3C-SiC (F-43m), Rh on Si's site, charge +1, no free-carrier scattering / r2SCAN + T-matrix and Boltzmann transport (remark: this method missed its lab check on dopants that give free carriers; the defect's scattering is probably a little low; may not be converged in the phonon mesh) / defect concentration at which κ_latt(300 K) is 10% below its defect-free value 2.1e+18 per cm³ / defect concentration at which κ_latt(300 K) is 50% below its defect-free value 6.4e+19 per cm³